First-principles data

At the r2SCAN meta-GGA level, a lead substitutional on hafnium in baddeleyite-type hafnium dioxide (total magnetic moment 1 μB for q = -1 and 0 μB for q = -2) (remark: one charge is never the lowest (negative U); the host also self-traps holes; such barriers missed their lab check, and real ones can be far lower) shows a classical barrier for hole capture at charge state -2 (configuration-coordinate diagram) of 0.72 eV and a Marcus hole-capture barrier, q = -2 of 0.55 eV.